Simulation summary

Task: estimate the DFT (PBEsol) result for polar orthorhombic (Pca21) HfO2 with Al on 6.25% of the cation sites and compensating vacancies on 1.56% of the O sites, with the dopants filling adjacent cation planes in turn, normal to the polar phase's c axis (stress-free, Hf30Al2O63 cell).
Answer: average low-frequency dielectric constant at constant strain 22.4, long-axis (a) static dielectric constant, strain-clamped 19.9, static dielectric constant along b at fixed strain 24.3 and εcc(0) at fixed strain, c being the polar axis 23.1

Q: What does PBE0-D3(BJ) give for gaseous [Ga(NEt2)3]2?
A: The permanent electric dipole moment is 0.36 D, the highest occupied molecular orbital eigenvalue, ε_HOMO is -5.41 eV, the calculated E_gap (HOMO-LUMO) is 5.15 eV, the zero-point vibrational correction is 2203.8 kJ/mol, the S°(298 K) is 1048 J/(mol K) and the calculated harmonic wavenumber of the strongest IR absorption band is 3119 1/cm.